First-principles data

rhombohedral Ba<sub>2</sub>Ni<sub>17</sub> (R-3m, No. 166) | r2SCAN | calculated density: 8.34 g cm⁻³ | ΔE vs. competing phases: 114 meV per atom | cohesive energy per atom: 4.27 eV/atom | N(E<sub>F</sub>): 0.98 per eV per atom
Mo2ReC3 (P-62m) | r2SCAN | cell volume per atom: 10.2 Å^3/atom
orthorhombic dilithium hydroxide chloride (Pnma, No. 62) | r2SCAN | net magnetization: 0.00 Bohr magnetons per atom
monoclinic AlZr<sub>2</sub>Se<sub>6</sub> (C2/m, No. 12) | r2SCAN+rVV10 | net magnetization: 0.00 Bohr magnetons per atom
orthorhombic PtTi<sub>2</sub>O<sub>6</sub> (Pnc2, No. 30) | r2SCAN | cell volume per atom: 10.4 Å^3/atom
BaHgGe2O6 (P-1), no spin | r2SCAN | cell volume per atom: 15.3 Å^3/atom
VCrAl (P-3m1), (10-10) surface | r2SCAN | E<sub>surf</sub>: 2.24 J m-2
tetragonal Ba<sub>4</sub>Sm<sub>4</sub>Zn<sub>2</sub>Ni<sub>2</sub>Mn<sub>2</sub>Fe<sub>2</sub>O<sub>21</sub> (P-4m2, No. 115) | r2SCAN (remark: 4f moments left out) | max. atomic moment: 3.68 Bohr magnetons | magnetisation μ<sub>0M</sub>: 0.00 T | energy advantage of parallel spin alignment over the best alternative arrangement: -71 meV per magnetic atom
orthorhombic BaSrAg<sub>2</sub>Bi<sub>2</sub>(120) surface (Pnnm, No. 58) | r2SCAN+rVV10 | ionization energy: 2.89 eV
BaB2C4 (C2) | SCAN | cell volume per atom: 13.3 Å^3/atom
triclinic SrSn<sub>2</sub>Se<sub>5</sub> (P-1, No. 2) | r2SCAN | ΔH<sub>f</sub>: -0.83 eV/atom
tetragonal Cu<sub>4</sub>MoO<sub>5</sub> (P42<sub>1</sub>2, No. 90) | PET-MAD, harmonic, on a structure that the potential relaxed and DFT didn't | lowest Γ-point optical phonon frequency from a machine-learned potential (negative if imaginary): 55 cm⁻¹ | highest Γ-point phonon frequency without LO-TO splitting (machine-learning potential): 819 cm⁻¹ | lowest cell-doubling zone-boundary phonon frequency (MLIP, imaginary modes shown as negative): 40 cm⁻¹ | wavenumber of the largest imaginary mode from a machine-learned force field (written as negative, 0 if absent): 0 cm⁻¹ | MLIP maximum phonon frequency: 972 cm⁻¹ | MLIP-predicted mean phonon wavenumber: 320 cm⁻¹
hexagonal HfZrTiMo3 (P-6m2) | r2SCAN | calculated density: 9.25 g cm⁻³ | cohesive energy per atom: 5.73 eV/atom | N(E<sub>F</sub>): 0.77 per eV per atom
orthorhombic Sr<sub>2</sub>NiGa<sub>5</sub>Si (Pma2, No. 28) | r2SCAN | calculated bandgap energy: 0.00 eV
Mn2TiWO6 (P21/c) | r2SCAN+U | cell volume per atom: 10.8 Å^3/atom
Zn2SnSiN4 (Pc) | r2SCAN+rVV10 | calculated density: 5.92 g cm⁻³ | ΔE vs. competing phases: 11 meV per atom | cohesive energy per atom: 4.43 eV/atom
LaV3SiBi (Amm2) | r2SCAN | ΔH<sub>f</sub>: -0.56 eV/atom
CoIn2GaO6 (Amm2) | r2SCAN | calculated density: 6.56 g cm⁻³ | ΔE vs. competing phases: 55 meV per atom | cohesive energy per atom: 4.66 eV/atom
KSr7Ta2V6O24 (R-3m) | PBEsol | cell volume per atom: 11.6 Å^3/atom
full-Heusler Fe<sub>2</sub>VAl | r2SCAN | cell volume per atom: 11.3 Å^3/atom
ScMoSbO6 (Pna21) | r2SCAN+rVV10 | cell volume per atom: 12.7 Å^3/atom
α-manganese(II) orthogermanate | r2SCAN | calculated bandgap energy: 1.30 eV
monoclinic SrCd<sub>2</sub>Te<sub>2</sub>O<sub>7</sub> (C2, No. 5) | r2SCAN | net magnetization: 0.00 Bohr magnetons per atom
tetragonal AgHg<sub>2</sub>InTe<sub>4</sub> (I-42m, No. 121) | r2SCAN+rVV10 | net magnetization: 0.00 Bohr magnetons per atom
monoclinic NaBaAlO<sub>3</sub> (C2/c, No. 15) | r2SCAN | cell volume per atom: 13.4 Å^3/atom
orthorhombic GaSi<sub>2</sub>Sb (Pmm2, No. 25) | r2SCAN+rVV10 | net magnetization: 0.00 Bohr magnetons per atom
V2SiO4 (Fd-3m) | r2SCAN+U, under hydrostatic pressure | bulk modulus B under hydrostatic conditions: 204 GPa
orthorhombic FePtInO<sub>5</sub> (Pbam, No. 55) | r2SCAN+U | max. atomic moment: 3.85 Bohr magnetons | magnetisation μ<sub>0M</sub>: 0.00 T | energy advantage of parallel spin alignment over the best alternative arrangement: -17 meV per magnetic atom
monoclinic HfTi<sub>3</sub>O<sub>5</sub> (C2/m, No. 12) | r2SCAN+U | max. atomic moment: 0.96 Bohr magnetons | magnetisation μ<sub>0M</sub>: 0.00 T | magnitude of the spin polarization at the Fermi level: 0.00 %
tetragonal NiOs<sub>2</sub>O<sub>6</sub> (P4<sub>2</sub>/mnm, No. 136) | r2SCAN | compression modulus: 231 GPa
orthorhombic TlAuO<sub>2</sub>(110) surface (Cmcm, No. 63) | r2SCAN | E<sub>surf</sub>: 0.15 J m-2
Ti2Si2O7 (P21/c) | r2SCAN+U | max. atomic moment: 0.72 Bohr magnetons | magnetisation μ<sub>0M</sub>: 0.00 T | energy advantage of parallel spin alignment over the best alternative arrangement: -3 meV per magnetic atom